Calculated properties

When a Cr5B3(112)/Bi2O2S(011) junction, coincidence cell 2 is calculated with r2SCAN+rVV10, the shortest distance across is 1.85 Å and the interface dipole is 1.01 eV.
When a ZrNi3(0001)/YAg(111) junction is calculated with r2SCAN+rVV10, the work of separation is 3.32 J/m², the shortest distance across is 2.58 Å and the contact potential is 1.29 eV.